Computed values

We ran r²SCAN on AgPdF4 (space group P21/c) and found that its average QTAIM charge of Ag is 0.92 e, its average QTAIM charge of Pd is 1.57 e and its average QTAIM charge of F is -0.62 e. When Sc6AgZn5 (space group Cmmm, no. 65) is calculated with r²SCAN, the average QTAIM charge of Sc is 1.47 e, the average QTAIM charge of Ag is -1.67 e and the average QTAIM charge of Zn is -1.43 e. When ScTi2NbN4 (space group P2/m, no. 10) is calculated with r²SCAN, the average QTAIM charge of Sc is 1.76 e, the average QTAIM charge of Ti is 1.86 e, the average QTAIM charge of Nb is 1.87 e and the average QTAIM charge of N is -1.84 e. When Cs3TlGe2O7 (space group C2/c, no. 15) is calculated with r²SCAN, the average QTAIM charge of Cs is 0.88 e, the average QTAIM charge of Tl is 1.53 e, the average QTAIM charge of Ge is 2.40 e and the average QTAIM charge of O is -1.28 e. We ran r²SCAN on Sr2Ni4Ga3Ge (space group P-4m2, no. 115) and found that its average QTAIM charge of Sr is 1.36 e, its average QTAIM charge of Ni is -0.53 e, its average QTAIM charge of Ga is -0.09 e and its average QTAIM charge of Ge is -0.33 e. We ran r²SCAN on YNi4P3 (space group P4/mmm, no. 123) and found that its average QTAIM charge of Y is 1.72 e, its average QTAIM charge of Ni is 0.08 e and its average QTAIM charge of P is -0.68 e. We ran r²SCAN on Mg3NiGa3Ge2 (space group P-62m, no. 189) and found that its average QTAIM charge of Mg is 1.61 e, its average QTAIM charge of Ni is -1.19 e, its average QTAIM charge of Ga is -0.11 e and its average QTAIM charge of Ge is -1.65 e. When antimonselite (Sb2Se3) is calculated with r2SCAN+rVV10, the average QTAIM charge of Sb is 1.01 e and the average QTAIM charge of Se is -0.67 e.